Task: estimate the r2SCAN+U and HSE06 result for FeGa2(PO4)3 (space group C2) (remark: signs depend on the cell's orientation).
Answer: piezoelectric strain coefficient (d34) 1.0 pC/N and piezoelectric strain coefficient (d36) -0.7 pC/N

Task: estimate the r2SCAN result for ZnGa₂Se₂S₂ (space group P1) (remark: signs depend on the cell's orientation).
Answer: piezoelectric strain coefficient (d21) -0.3 pC/N, piezoelectric strain coefficient (d22) 0.2 pC/N, piezoelectric strain coefficient (d23) 0.0 pC/N, piezoelectric strain coefficient (d24) -0.5 pC/N, piezoelectric strain coefficient (d25) -1.9 pC/N and piezoelectric strain coefficient (d26) 0.4 pC/N

Task: estimate the r2SCAN result for Cu2CdGeTeS3 (space group Cm) (remark: signs depend on the cell's orientation).
Answer: piezoelectric strain coefficient (d11) 0.7 pC/N, piezoelectric strain coefficient (d12) 0.3 pC/N, piezoelectric strain coefficient (d13) -1.5 pC/N, piezoelectric strain coefficient (d15) 5.4 pC/N, piezoelectric strain coefficient (d24) -3.6 pC/N and piezoelectric strain coefficient (d26) -2.0 pC/N

Task: estimate the r2SCAN result for orthorhombic zinc silicon nitride (remark: signs depend on the cell's orientation).
Answer: piezoelectric strain coefficient (d15) -2.9 pC/N, piezoelectric strain coefficient (d24) -2.4 pC/N, piezoelectric strain coefficient (d31) -1.2 pC/N, piezoelectric strain coefficient (d32) -1.3 pC/N and piezoelectric strain coefficient (d33) 2.2 pC/N

Q: What does r2SCAN+rVV10 and r2SCAN give for CdZn₃Te₄ (space group P4̄3m) (remark: signs depend on the cell's orientation)?
A: The piezoelectric strain coefficient (d14) is -0.4 pC/N.

Q: What does r2SCAN give for Ag₂Ga₂SeS₃ (space group C2) (remark: signs depend on the cell's orientation)?
A: The piezoelectric strain coefficient (d14) is -5.3 pC/N, the piezoelectric strain coefficient (d16) is -9.7 pC/N, the piezoelectric strain coefficient (d21) is -5.1 pC/N, the piezoelectric strain coefficient (d22) is -1.2 pC/N, the piezoelectric strain coefficient (d23) is 6.2 pC/N and the piezoelectric strain coefficient (d25) is 4.4 pC/N.

Q: What does r2SCAN+U and HSE06 give for MnCrTi(PO4)3 (space group R3c) (remark: signs depend on the cell's orientation)?
A: The piezoelectric strain coefficient (d15) is -1.5 pC/N, the piezoelectric strain coefficient (d22) is 0.4 pC/N, the piezoelectric strain coefficient (d31) is -0.1 pC/N and the piezoelectric strain coefficient (d33) is -0.5 pC/N.

Q: What does r2SCAN and HSE06 give for Nd₃BeCrS₇ (space group P6₃) (remark: signs depend on the cell's orientation)?
A: The piezoelectric strain coefficient (d14) is -3.1 pC/N, the piezoelectric strain coefficient (d15) is 5.5 pC/N, the piezoelectric strain coefficient (d31) is 4.6 pC/N and the piezoelectric strain coefficient (d33) is -12.3 pC/N.